formula; symmetry; system; theory; remark; result; measured
monoclinic Pb4SrBaTe6; No. 12; -2.4% uniaxial strain parallel to [010]; HSE06 hybrid DFT; -; calculated lowest direct bandgap 1.859 eV; -
magnetite (Fe3O4); Fd-3m; at 5 GPa; GGA-PBEsol; doubtful: the run may have ended in a false, metastable or unconverged electronic or spin state; maximum site-projected spin moment 3.114 μB; Fe3O4 (Fd-3m) at ambient pressure: ordered moment = 3.82 μB (single crystal, for Fe, 298 K, A (tetrahedral) site, 1.2% Ti, room temperature uncertain)
orthorhombic Ir2Ru2EuBaGe4; No. 21; -; GGA-PBEsol; -; ΔE_f -0.60 eV atom⁻¹; -
Sr2ZnO3; Immm; -; MACE-MPA-0 (machine-learned potential); -; average volume per atom 15.3 Å3/atom; -
monoclinic Cu2IrCo3Ba2; No. 6; -; GGA-PBEsol; -; average volume per atom 20.0 Å3/atom; -
Nb2Ni3Co; R-3m; at 2.5 GPa; HSE06 hybrid DFT; -; average volume per atom 12.4 Å3/atom; -
orthorhombic ZnAuZr2; No. 47; -; AM05; -; ΔE_f -0.39 eV atom⁻¹; -
RbGaSbH; P3m1; -; DD-RSH-CAM; -; calculated lowest direct bandgap 1.365 eV; -
Ba2GaTaO6; Fm-3m; -; r2SCAN+D3(BJ)-ATM; -; "min. optical phonon freq. at Γ (imag. as negative) 133.3 1/cm; orientationally averaged electronic relative permittivity ε_r,∞ 4.496; n_avg (long-wavelength limit, mean over directions) 2.120; refractive index difference n_e − n_o 0.000"; -
monoclinic SnMgCu2SSe3; No. 8; in the Cu2CdSnSSe3 lattice; GGA-PBEsol; without LO-TO splitting; highest optical phonon frequency at Γ 319 1/cm; -
hexagonal CuLuSi; No. 186; ε_biax = +1% in the (0001) plane; r2SCAN meta-GGA; -; strain perpendicular to the (0001) plane -1.492 %; -
orthorhombic Hf2P2TeSe; No. 44; -; HSE06 hybrid DFT; -; ΔE_f -1.06 eV atom⁻¹; -
3R-MoSe2; -; ε = -3% along [11-20], all other strain components zero; DFT-LDA; -; min. optical phonon freq. at Γ (imag. as negative) 169.5 1/cm; -
hexagonal AgKTe; No. 187; -; PET-MAD-S 1.6 (machine-learned potential); -; "elastic stiffness coefficient c44 8.75 GPa; isotropic Poisson ratio (VRH) 0.269; v_L (polycrystal) 3.166 km/s; polycrystalline transverse sound velocity 1.780 km/s; Debye temperature derived from elastic moduli 184.7 K"; -
La3RuZn2; P4/mmm; -1.6% biaxial strain in the (001) plane; MACE-MPA-0 (machine-learned potential); -; average volume per atom 24.9 Å3/atom; -
triclinic BaB2SiS6; No. 1; -; WC; doubtful: it includes the strain energy of another functional's geometry; ΔE_f -0.94 eV atom⁻¹; -
monoclinic Rb3BAs2; No. 15; -; r2SCAN meta-GGA; -; "shortest center-to-vertex distance in the B coordination polyhedron 1.869 Å; maximum first-shell B–neighbour separation r_max 1.869 Å"; -
tetragonal Ga4La; No. 139; -; GGA-PBEsol; -; "min. optical phonon freq. at Γ (imag. as negative) 59.45 1/cm; phonon contribution to the basal-plane electrical resistivity at 300 K 18.52 μΩ-cm; phonon-limited resistivity along the c axis at 300 K 52.08 μΩ-cm; electron-phonon mass enhancement parameter λ 0.483; electronic mean free path ℓ at 300 K 7.199 nm"; -
rhombohedral Ga2Al5As5Bi2; No. 160; -; PET-OMat-S (machine-learned potential); -; "Hill-averaged shear modulus G_H 29.09 GPa; Young's modulus (Voigt–Reuss–Hill average) 74.08 GPa; elastic stiffness coefficient c11 96.71 GPa; elastic stiffness coefficient c12 32.70 GPa; elastic stiffness coefficient c13 31.76 GPa; elastic stiffness coefficient c33 104.0 GPa"; -
monoclinic Sn2Pd2Sr; No. 12; -; HSE06 hybrid DFT; -; ΔE_f -0.82 eV atom⁻¹; -
tetragonal CdP2; No. 98; -; r2SCAN meta-GGA; -; ΔE_f -0.18 eV atom⁻¹; -
CaCdZnTe2Se; C2; -; PBEsol+D3(BJ); doubtful: it includes the strain energy of another functional's geometry; ΔE_f -0.64 eV atom⁻¹; -
monoclinic Zn3Sb6Se2S; No. 8; -; DFT-LDA; doubtful: the gap is so narrow that the bands may be crossed or inverted; calculated band gap E_g 0.08 eV; -
orthorhombic NbHfN; No. 31; -; GGA-PBEsol; -; ΔE_f -1.22 eV atom⁻¹; -